Computed values

| Formula | Space group | Functional | Formation energy [eV/atom] |
|---|---|---|---|
| Th3P2N2 | R-3m | r2SCAN | -1.85 |
| TiAg4 | I4/m | r2SCAN | 0.05 |
| PdTiO2 | R-3m | r²SCAN+U | -2.15 |
| Pd2Sn | Pnma | r2SCAN | -0.53 |
| Lu2ZrO5 | P-1 | r2SCAN | -3.82 |
| NiMn2Sb2O10 | P42/mnm | r²SCAN+U | -1.67 |
| TiW2O6 | P-421m | r²SCAN+U | -2.42 |
| Ge2As2Te5 | P-3m1 | vdW-DF3-opt2 | -0.04 |